DFT results

## a-InGaZnO$_4$ (low density, 5.53 g/cc), O atom (bonded to 3 In and 1 Zn; 2.21 Å from the defect) at an O vacancy (charge +2; the missing O was bonded to 3 In and 1 Ga; nearest metals Ga at 2.1 Å, In at 2.4 Å, In at 2.4 Å, In at 2.6 Å and In at 3.1 Å)
HSE06 on r2SCAN geometries results
remark: such values missed their lab check; a learned potential made the glass
¹⁷O quadrupole coupling constant (C_Q): -2.53 MHz

## a-InGaZnO (In:Ga:Zn = 1:1:4), O atom (bonded to 1 Ga and 2 Zn; 2.91 Å from the defect) at an O vacancy holding two H (charge +2; as one H on metal and a hydroxyl; the missing O was bonded to 2 Ga and 1 Zn; nearest metals Ga at 1.8 Å, Zn at 1.9 Å, Ga at 2.0 Å, Ga at 3.2 Å and Ga at 3.4 Å)
r²SCAN results
remark: such values missed their lab check; a learned potential made the glass; the sign means little, as η is near 1
¹⁷O quadrupole coupling constant (C_Q): -4.24 MHz
η$_Q$: 0.95

## In-Ga-O in the amorphous phase (In:Ga at. ratio 1:1), O atom (bonded to 3 Ga; 3.09 Å from the defect) at an O vacancy (charge 0; the missing O was bonded to 2 In and 1 Ga; nearest metals Ga at 1.7 Å, In at 1.9 Å, In at 2.0 Å, Ga at 3.7 Å and In at 3.7 Å)
r²SCAN results
remark: such values missed their lab check; a learned potential made the glass; the structure isn't a minimum in HSE06
¹⁷O quadrupole coupling constant (C_Q): 6.38 MHz
η$_Q$: 0.44

## amorphous In-Ga-Zn oxide (In:Ga:Zn = 2:1:1), O atom (bonded to 3 In and 1 Zn at 2.04 to 2.11 Å), defect-free, quenched sample 7
r2SCAN with semicore states results
remark: such values missed their lab check; a learned potential made the glass
¹⁷O quadrupole coupling constant (C_Q): -3.08 MHz

## a-InGaZnO (In:Ga:Zn = 4:1:1), O atom (bonded to 2 In, 1 Ga and 1 Zn; 3.34 Å from the defect) at interstitial H (charge -1; as a hydroxyl; nearest metals Zn at 2.3 Å, In at 2.5 Å, In at 2.6 Å, In at 2.6 Å and In at 2.8 Å)
HSE06 on r2SCAN geometries results
remark: such values missed their lab check; a learned potential made the glass; it may ionize in a larger cell; metals trap two of the electrons, and in HSE06 such forms are almost never as stable as charge +1
¹⁷O quadrupole coupling constant (C_Q): -2.37 MHz

## amorphous In-Ga-Zn oxide (In:Ga:Zn = 1:3:2), O atom (bonded to 1 In and 2 Ga; 3.92 Å from the defect) at an O vacancy holding two H (charge +2; as one H on metal and a hydroxyl; the missing O was bonded to 1 In, 1 Ga and 2 Zn; nearest metals Ga at 1.7 Å, Zn at 2.1 Å, Zn at 2.3 Å, In at 2.8 Å and Ga at 3.5 Å)
LAK on r2SCAN geometries results
remark: such values missed their lab check; a learned potential made the glass
¹⁷O quadrupole coupling constant (C_Q): 4.72 MHz

## a-InGaZnO (In:Ga:Zn = 4:2:3), O atom (bonded to 4 Zn at 1.91 to 2.15 Å), sample 5, generated by quenching, no defect introduced
LAK on r2SCAN geometries results
remark: such values missed their lab check; a learned potential made the glass; the sign means little, as η is near 1
¹⁷O quadrupole coupling constant (C_Q): -2.22 MHz

## amorphous In-Ga-Zn oxide (In:Ga:Zn = 5:1:3), O atom (bonded to 4 In; 3.73 Å from the defect) at an O vacancy holding two H (charge +2; as one H on metal and a hydroxyl; the missing O was bonded to 3 In and 1 Zn; nearest metals In at 2.0 Å, In at 2.5 Å, In at 2.6 Å, Zn at 2.6 Å and In at 3.6 Å)
r²SCAN results
remark: such values missed their lab check; a learned potential made the glass
¹⁷O quadrupole coupling constant (C_Q): 2.41 MHz
η$_Q$: 0.46

## a-InGaZnO (In:Ga:Zn = 3:1:1), O atom (bonded to 3 In; 3.06 Å from the defect) at an O vacancy (charge 0; the missing O was bonded to 4 In; nearest metals In at 1.9 Å, In at 2.0 Å, In at 2.6 Å, In at 2.6 Å and In at 3.6 Å)
LAK on r2SCAN geometries results
remark: such values missed their lab check; a learned potential made the glass
¹⁷O quadrupole coupling constant (C_Q): 4.87 MHz

## amorphous In$_2$O$_3$, O atom (bonded to 4 In at 2.11 to 2.36 Å), sample 4, generated by quenching, no defect introduced
HSE06 on r2SCAN geometries results
remark: such values missed their lab check; a learned potential made the glass
¹⁷O quadrupole coupling constant (C_Q): -1.97 MHz

## a-InGaZnO (In:Ga:Zn = 3:1:2), O atom (bonded to 3 In and 1 Zn; 3.40 Å from the defect) at an O vacancy holding one H (charge +1; as H on metal; the missing O was bonded to 3 In; nearest metals In at 2.0 Å, In at 2.0 Å, In at 2.2 Å, Ga at 3.5 Å and Zn at 3.7 Å)
LAK on r2SCAN geometries results
remark: such values missed their lab check; a learned potential made the glass
¹⁷O quadrupole coupling constant (C_Q): 1.19 MHz

## amorphous Ga$_2$O$_3$, O atom (bonded to 2 Ga; 3.08 Å from the defect) at an O vacancy (charge +2; the missing O was bonded to 4 Ga; nearest metals Ga at 2.1 Å, Ga at 2.2 Å, Ga at 2.3 Å, Ga at 2.4 Å and Ga at 3.3 Å)
LAK on r2SCAN geometries results
remark: such values missed their lab check; a learned potential made the glass
¹⁷O quadrupole coupling constant (C_Q): 4.54 MHz

## a-InGaZnO (In:Ga:Zn = 5:1:6), O atom (bonded to 1 Ga and 3 Zn; 3.50 Å from the defect) at an O vacancy (charge 0; the missing O was bonded to 2 In and 2 Zn; nearest metals In at 1.6 Å, Zn at 1.8 Å, Zn at 2.1 Å, In at 2.3 Å and Ga at 3.7 Å)
HSE06 on r2SCAN geometries results
remark: such values missed their lab check; a learned potential made the glass
¹⁷O quadrupole coupling constant (C_Q): -2.50 MHz

## a-InGaZnO (In:Ga:Zn = 1:1:2), O atom (bonded to 2 In and 2 Zn at 2.01 to 2.31 Å), sample 4, generated by quenching, no defect introduced
r²SCAN results
remark: such values missed their lab check; a learned potential made the glass; the sign means little, as η is near 1
¹⁷O quadrupole coupling constant (C_Q): -3.02 MHz
η$_Q$: 0.96

## amorphous In-Zn oxide (In:Zn = 1:3), O atom (bonded to 1 In and 3 Zn; 2.81 Å from the defect) at an O vacancy holding one H (charge -1; as H on metal; the missing O was bonded to 1 In and 3 Zn; nearest metals Zn at 1.5 Å, Zn at 1.7 Å, Zn at 1.8 Å, Zn at 2.6 Å and Zn at 2.9 Å)
LAK on r2SCAN geometries results
remark: such values missed their lab check; a learned potential made the glass; metals trap two of the electrons, and in HSE06 such forms are almost never as stable as charge +1
¹⁷O quadrupole coupling constant (C_Q): -1.40 MHz

## a-InGaZnO (In:Ga:Zn = 2:3:1), O atom (bonded to 2 In and 1 Ga; 3.86 Å from the defect) at interstitial H (charge +1; as a hydroxyl; nearest metals Ga at 2.4 Å, In at 2.6 Å, In at 2.9 Å, Zn at 3.0 Å and Ga at 3.1 Å)
r²SCAN results
remark: such values missed their lab check; a learned potential made the glass; includes a lasting rearrangement of the glass
¹⁷O quadrupole coupling constant (C_Q): 4.83 MHz
η$_Q$: 0.41

## Ga-Zn-O in the amorphous phase (Ga:Zn at. ratio 1:5), O atom (bonded to 1 Ga and 2 Zn; 3.58 Å from the defect) at an O vacancy holding one H (charge +1; as H on metal; the missing O was bonded to 2 Ga and 1 Zn; nearest metals Ga at 1.7 Å, Zn at 1.8 Å, Ga at 3.0 Å, Zn at 3.5 Å and Zn at 3.5 Å)
HSE06 on r2SCAN geometries results
remark: such values missed their lab check; a learned potential made the glass; includes a lasting rearrangement of the glass
¹⁷O quadrupole coupling constant (C_Q): 4.76 MHz

## Ga-Zn-O in the amorphous phase (Ga:Zn at. ratio 1:1), O atom (bonded to 2 Ga and 1 Zn; 3.05 Å from the defect) at an O vacancy (charge 0; the missing O was bonded to 1 Ga and 3 Zn; nearest metals Zn at 1.5 Å, Ga at 1.7 Å, Zn at 1.8 Å, Zn at 2.5 Å and Ga at 3.3 Å)
r²SCAN results
remark: such values missed their lab check; a learned potential made the glass
¹⁷O quadrupole coupling constant (C_Q): 5.65 MHz
η$_Q$: 0.76

## amorphous In-Ga-Zn oxide (In:Ga:Zn = 2:1:3), O atom (bonded to 2 In, 1 Ga and 1 Zn; 3.57 Å from the defect) at interstitial H (charge +1; as a hydroxyl; nearest metals Ga at 2.4 Å, In at 2.6 Å, In at 2.7 Å, In at 2.8 Å and In at 3.1 Å)
LAK on r2SCAN geometries results
remark: such values missed their lab check; a learned potential made the glass
¹⁷O quadrupole coupling constant (C_Q): -3.22 MHz

## In-Ga-O in the amorphous phase (In:Ga at. ratio 1:2), O atom (bonded to 2 In and 1 Ga; 2.34 Å from the defect) at interstitial H (charge -1; as a hydroxyl; nearest metals In at 2.4 Å, In at 2.7 Å, In at 2.7 Å, In at 2.8 Å and In at 3.0 Å)
LAK on r2SCAN geometries results
remark: such values missed their lab check; a learned potential made the glass; it may ionize in a larger cell; metals trap two of the electrons, and in HSE06 such forms are almost never as stable as charge +1; includes a lasting rearrangement of the glass
¹⁷O quadrupole coupling constant (C_Q): 5.88 MHz

## a-InGaZnO (In:Ga:Zn = 2:1:2), O atom (bonded to 1 In, 1 Ga and 1 Zn at 1.82 to 2.10 Å), sample 1, generated by quenching, no defect introduced
HSE06 on r2SCAN geometries results
remark: such values missed their lab check; a learned potential made the glass
¹⁷O quadrupole coupling constant (C_Q): 4.19 MHz

## amorphous In-Ga-Zn oxide (In:Ga:Zn = 1:3:6), O atom (bonded to 1 In, 1 Ga and 2 Zn; 3.83 Å from the defect) at an O vacancy (charge +2; the missing O was bonded to 1 In, 2 Ga and 1 Zn; nearest metals Zn at 2.3 Å, In at 2.6 Å, Ga at 2.8 Å, Ga at 2.9 Å and Ga at 3.1 Å)
r²SCAN results
remark: such values missed their lab check; a learned potential made the glass
¹⁷O quadrupole coupling constant (C_Q): 3.74 MHz
η$_Q$: 0.38

## Ga-Zn-O in the amorphous phase (Ga:Zn at. ratio 2:1), O atom (bonded to 2 Ga and 1 Zn; 2.76 Å from the defect) (the higher in coupling of 2 such) at an O vacancy (charge 0; the missing O was bonded to 2 Ga and 2 Zn; nearest metals Ga at 1.4 Å, Ga at 1.6 Å, Zn at 2.1 Å, Zn at 2.6 Å and Ga at 3.4 Å)
r²SCAN results
remark: such values missed their lab check; a learned potential made the glass
¹⁷O quadrupole coupling constant (C_Q): 6.29 MHz
η$_Q$: 0.35

## In-Ga-O in the amorphous phase (In:Ga at. ratio 3:1), O atom (neighbours In at 2.10 Å (which has 5 O), In at 2.16 Å (5 O), In at 2.22 Å (6 O); 3.62 Å from the defect) at an O vacancy holding one H (charge -1; as H on metal; the missing O was bonded to 3 In and 1 Ga; nearest metals In at 2.0 Å, Ga at 2.1 Å, In at 2.5 Å, In at 3.3 Å and In at 3.6 Å)
r²SCAN results
remark: such values missed their lab check; a learned potential made the glass; it may ionize in a larger cell; metals trap two of the electrons, and in HSE06 such forms are almost never as stable as charge +1; includes a lasting rearrangement of the glass
¹⁷O quadrupole coupling constant (C_Q): 2.91 MHz
η$_Q$: 0.64

## amorphous In-Ga-Zn oxide (In:Ga:Zn = 2:2:1), O atom (bonded to 1 In and 2 Ga at 1.83 to 2.12 Å), defect-free, quenched sample 4
r2SCAN with semicore states results
remark: such values missed their lab check; a learned potential made the glass
¹⁷O quadrupole coupling constant (C_Q): 4.86 MHz